Calculated properties

HSE06 on r2SCAN geometries predicts that an H atom (neighbours Zn at 1.64 Å (which has 4 O), In at 2.00 Å (4 O); nearest O at 2.63 and 2.73 Å) at an O vacancy holding one H (charge -1; as H on metal; the missing O was bonded to 1 In, 1 Ga and 1 Zn; nearest metals Ga at 1.6 Å, Zn at 1.7 Å, In at 2.5 Å, Zn at 3.2 Å and Ga at 3.2 Å) in amorphous In-Ga-Zn oxide (In:Ga:Zn = 1:2:1) (remark: such values missed their lab check, which had only other elements; a learned potential made the glass; metals trap two of the electrons, and in HSE06 such forms are almost never as stable as charge +1) has a quadrupole coupling C_Q of ²H of 0.049 MHz and a field-gradient asymmetry η of 0.60.